{"compound": "layered hexagonal Al₀.₆₇Sc₀.₃₃N doped with 16.7 cat% Gd, held flat", "system": "0 GPa, Al₂₄Sc₁₆Gd₈N₄₈ quasirandom supercell, single configuration", "method": "DFT (r2SCAN)", "remark": "not checked against measurements", "ΔE vs. wurtzite (B4) [meV per formula unit]": 120.2}